r2SCAN+rVV10 gives hydroxylated bixbyite Y<sub>2</sub>O<sub>3</sub>(111) [3.1 bridging OH nm⁻², 2.1 OH nm⁻² → Br] (in-plane supercell area: 1.94 nm2) an average Bader charge on added Br atoms coordinated to 3 Y of -0.78 e and a d_Br-Y (avg.), added Br bound to 3 Y of 3.040 angstrom.

r2SCAN+rVV10 predicts that initially bare Si-Co-Si-trilayer-terminated CoSi<sub>2</sub>(111) after adsorption of 16.4 S per nm² (in-plane supercell area: 1.10 nm2) (remark: a rebuilt layer, which a real surface needn't reach) has an average Bader charge on added S atoms coordinated to 2 Si of -1.35 e and a d_S-Si (avg.), added S bound to 2 Si of 2.142 angstrom.